Ti2VW [F-43m] was studied in r2SCAN, where its unscreened Drude plasma frequency ħω_p equals 5.80 eV, its position of the lowest plasmon resonance equals 10.19 eV, its −Re(ε)/Im(ε) at a wavelength of 633 nm equals 0.05, its solar absorptance of an opaque sample equals 40 %, its daylight transmittance of a 10 nm film equals 24 % and its absorptive part ε_2 of the interband dielectric function averaged from 800 to 2500 nm equals 28.